Simulation summary

LDA run on monoclinic ordered BiSbS1.5Te1.5 (Pm) (remark: doubtful: it includes the strain energy of another functional's geometry) finished: formation energy = -0.26 eV/atom